Computed values

| formula | symmetry | theory | remark | bulk resistivity at room temperature [μΩ cm] | measured |
|---|---|---|---|---|---|
| intermetallic Mg₂RuZn | Imm2 | r²SCAN | - | 20.0 | - |
| intermetallic Nb₂Mo₃ | I4/mmm | PBEsol | - | 5.0 | - |
| intermetallic VIrGa | I4mm | r²SCAN | - | 38.8 | - |
| Hf₄N₂AsTe | P6̄m2 | PBEsol | - | 30.1 | - |
| Ti2AlN | P63/mmc | r²SCAN | - | 18.2 | resistivity 25 μΩ cm (ceramic) |
| titanium niobium carbide (TiNb₂C₂) | R3̄m | PBEsol | - | 25.1 | - |
| MgY2Zn | P4/mmm | r²SCAN | - | 72.7 | - |
| SrGaSi | I41md | PBEsol | - | 70.4 | - |
| ZrMo₃CN | Imm2 | r²SCAN | - | 43.8 | - |
| intermetallic CdTi₂Mo | P4/mmm | r²SCAN | - | 37.3 | - |
| Hf4CoP | I422 | PBEsol | doubtful | 140.9 | - |
| RuGa2Al6 | P-62m | PBEsol | - | 15.8 | - |